DFT results

crystal; symmetry; functional; energy relative to the composition-weighted average of AlSb and GaSb in their F-43m forms [meV/atom]
AlGa3Sb4; P-43m; PET-MAD-S 1.6+D3(BJ) (machine-learned potential); 4.139